Computed values

NaBe<sub>4</sub>As<sub>2</sub>P (C2/m, no. 12) by HSE06 → mean distance from the Na site to its 18 nearest neighbours 3.376 Å
Mo<sub>4</sub>Rh<sub>3</sub>Ni<sub>3</sub> (P3m1, no. 156) by optPBE-vdW → calculated band gap 0.0 eV
Be<sub>2</sub>SbN<sub>3</sub> (Cmc2<sub>1</sub>, no. 36) by PET-OMat-S (machine-learned potential) → volume 10 Å³ per atom
ZrNiCuIn (F-43m, no. 216) by HSE06 (remark: doubtful: it includes the strain energy of another functional's geometry) → energy of formation -0.4 eV per atom